{"compound": "TaDyC2 (10-14) surface", "space_group": "#166", "method": "r2SCAN", "surface formation energy [J m⁻²]": 1.36}
{"compound": "Al7Pd4Y3 (100) surface", "space_group": "#12", "method": "r2SCAN+rVV10", "surface formation energy [J m⁻²]": 1.60}
{"compound": "Ca16HfGe15O48", "space_group": "P-1", "system": "(011) surface", "method": "r2SCAN", "surface formation energy [J m⁻²]": 1.31}
{"compound": "PbGd4Sb2 (301) surface", "space_group": "#122", "method": "r2SCAN+rVV10", "surface formation energy [J m⁻²]": 1.09}
{"compound": "Ni5ThSi3 (111) surface", "space_group": "#63", "system": "spin-restricted", "method": "r2SCAN", "surface formation energy [J m⁻²]": 2.10}
{"compound": "Cu2HgSiTe2S2", "space_group": "C2", "system": "(001) surface", "method": "r2SCAN", "surface formation energy [J m⁻²]": 0.33}
{"compound": "AgSrO2 (201) surface", "space_group": "#12", "method": "r2SCAN", "surface formation energy [J m⁻²]": 0.68}
{"compound": "Ru4Sr3Ge4 (211) surface", "space_group": "#217", "method": "r2SCAN", "surface formation energy [J m⁻²]": 1.28}